Q: What does r2SCAN give for Tl₂LaAcSe₂S₂ (space group P2/m)?
A: The shortest center-to-vertex distance in the Ac coordination polyhedron is 3.004 Å and the distance from Ac to its farthest first-shell neighbor is 3.108 Å.